Computed values

formula & symmetry & case & functional & remark & result & expt. \\
\hline
Ga$_{4}$Al$_{4}$As$_{6}$BiSb & Pm & - & GGA-PBEsol & - & cell volume per atom 25 Å³ per atom & - \\
ordered Mg$_{0.5}$Zn$_{0.5}$O & Pmma & (100) surface plane, 19.1-Å-thick slab & HSE12 & - & calculated bandgap energy 4.5 eV & Mg0.5Zn0.5O (alloy): band gap = 4.5 eV (film) \\
BaEr$_{2}$NiO$_{5}$ & Immm & - & r²SCAN+SOC & - & net magnetic moment μ 0.9 μB/atom & - \\
Al$_{5}$B$_{2}$N$_{7}$ & R3m & C-on-N substitution ($\mathrm{C_{N}}$) (site 5 of 7), 14.3% C doping & r²SCAN & - & lattice parameter a 2.964 Å; cell length c 51.58 Å; average distance from the dopant site to its nearest neighbor 1.567 Å; ΔV$_{atom}$/V$_{atom}$ 2.031 % & - \\
ordered Hf$_{0.25}$Zr$_{0.5}$Ti$_{0.25}$O$_{2}$ & C2/m & F-on-O substitution ($\mathrm{F_{O}}$) (next to 1 Hf and 2 Zr), 1/24 substitution & r²SCAN & doubtful & calculated largest spacing between adjacent energy levels near the Fermi level 2.908 eV & - \\
TaNbGe & Pnma & (001) surface plane, 16.9-Å-thick slab & r²SCAN+SOC & - & γ$_{surf}$ 2.3 J/m^2 & - \\
InSeO3F & P-1 & (001) surface, 6.5 Å film & HSE & - & ionisation energy 7.9 eV & - \\
SrAg5In & - & (100) film, about 7 Å thick, with Hg for the outermost Ag & HSE & - & calculated bandgap energy 0.0 eV & - \\
MnAu2Sn6 & Immm & (001) surface, 21.4 Å film & r²SCAN & doubtful: it includes the strain energy of another functional's geometry & γ$_{surf}$ 0.5 J/m^2 & - \\
ordered LiBr$_{0.5}$I$_{0.5}$ & Cm & Se-on-Br substitution ($\mathrm{Se_{Br}}$) (site 1 of 2), 1/12 substitution & LDA & doubtful: it includes the strain energy of another functional's geometry & substitution energy E$_{sub}$ 3.2 eV & - \\
Cu$_{2}$P & - & (111) surface slab, ~12 Å thick, outermost Cu replaced by Pd & GGA-PBEsol & - & work function φ 4.5 eV & - \\
Ni7Cu2 & P-31m & (11-20) surface, 6.4 Å film & HSE & doubtful: it includes the strain energy of another functional's geometry & γ$_{surf}$ 1.4 J/m^2 & - \\
ordered Mg$_{0.25}$Zn$_{0.75}$S$_{0.625}$Se$_{0.375}$ & P3m1 & Ga-on-Zn substitution ($\mathrm{Ga_{Zn}}$) (site 3 of 6), 1/18 substitution & HSE & doubtful & total spin moment per cell 0.500 μB; maximum spin magnetic moment on a single atom 0.169 μB & - \\
ordered Ba$_{2}$IrAl$_{0.75}$Ga$_{0.25}$ & R3m & - & HSE & - & cell volume per atom 37 Å³ per atom & - \\
Co$_{2}$Os$_{2}$Ga & Cm & - & optPBE-vdW & - & formation energy from the elements 0.1 eV per atom & - \\
TiWRu3Co3 & P-4m2 & Mg substituting for Ti, 1 in 4 & GGA-PBEsol & - & density of states within about 0.4 eV of the Fermi energy 1.158 states/eV per atom & - \\
Pd$_{5}$BiSe & P4/mmm & - & r²SCAN & - & density of states within about 0.4 eV of the Fermi energy 0.607 states/eV per atom & - \\
YPt$_{2}$In & P2$_{1}$/m & (010) surface plane, 6.5-Å-thick slab & HSE & doubtful: it includes the strain energy of another functional's geometry & γ$_{surf}$ 1.3 J/m^2 & - \\
Hf4NiSn & P4/mcc & (101) surface, 8.4 Å film & r²SCAN & - & work function φ 3.7 eV & - \\
Mg$_{2}$RuSn & P6$_{3}$/mmc & - & GGA-PBEsol & doubtful: the average over energy may be far from the value at the Fermi level itself, and can even change the other way & density of states within about 0.4 eV of the Fermi energy 0.602 states/eV per atom & - \\
Ba2Cu4SnGe3 & P-4m2 & - & r²SCAN & - & lattice parameter a 4.426 Å; cell length c 10.61 Å & - \\
AuSn$_{4}$Sb & C2/c & (001) surface plane, 11.8-Å-thick slab & GGA-PBEsol & - & mean NN distance 2.826 Å; film thickness measured between the outermost atomic centers 10.40 Å; shortest interatomic distance 2.759 Å & - \\
As$_{2}$Se$_{3}$ & C2/m & Te-on-As substitution ($\mathrm{Te_{As}}$) (6-fold site), 1/12 substitution & SevenNet-l3i5 (machine-learned potential) & doubtful: it includes the strain energy of another functional's geometry & substitution energy E$_{sub}$ 0.5 eV & - \\
Ta$_{2}$NbW$_{3}$ & Cmmm & - & GGA-PBEsol & without LO-TO splitting & ω$_{max}$(Γ) 247 cm⁻¹ & - \\
Nb$_{8}$Mn & I4/mmm & (100) surface plane, 4.8-Å-thick slab & optB88-vdW & - & work function φ 3.3 eV & - \\
FeMn2S4 & Cm & - & PBEsol+DMFT & - & largest screened d-shell local moment in the paramagnetic phase 3.839 μB; max. instantaneous d moment 3.973 μB & - \\
TeSe5 & C2 & neutral Te interstitial, 36-atom cell & GGA-PBEsol & - & max. displacement of host atoms 1.774 Å & - \\
Cr$_{12}$Ir$_{3}$Rh & Fm$\bar{3}$ & - & vdW-DF3-opt2 & doubtful: it includes the strain energy of another functional's geometry & Cr$_{3}$Ir–Cr$_{3}$Rh mixing energy (Pm$\bar{3}$n endmembers as reference) -0.548 meV per atom & - \\
BaWO$_{4}$ & P2$_{1}$/m & (001) surface plane, 7.3-Å-thick slab & HSE & - & electron affinity (EA) 2.9 eV & - \\
Sc$_{2}$RuBi & P4/mmm & Mn-on-Sc substitution ($\mathrm{Mn_{Sc}}$), 1/16 substitution & MACE-MPA-0 (machine-learned potential) & - & substitution energy E$_{sub}$ 1.5 eV & - \\
MgPtPdAl & F$\bar{4}$3m & (110) surface plane, 4.4-Å-thick slab & r²SCAN+SOC & - & calculated bandgap energy 0.0 eV & - \\
CrPt$_{6}$Cu & Fm$\bar{3}$m & neutral Cu vacancy ($\mathrm{V_{Cu}}$), 32-atom cell, chemical potentials of the pure elements & r²SCAN & - & E$_{form}$ 1.1 eV & - \\